When one H2O molecule in SiO2 in the amorphous state is calculated with transition-state theory on r2SCAN+rVV10 (remark: this method missed its lab check on average over such films; a learned potential made the glass; may hold only below about 10^5 Pa; uncertain by an order of magnitude or more; a real film may be far more permeable; in some cells what the saddle joins is unconfirmed, or the barrier is only a lower bound for its path, or the gas only turns or shifts at the saddle, or one of the path's saddles is unconfirmed, so the barrier may be too low, or the top is approximate, as no saddle converged, or a lower path may be missing), the log10 P (P in mol m⁻¹ s⁻¹ Pa⁻¹, dilute gas, 25 °C, median of 5 cells) is -18.7.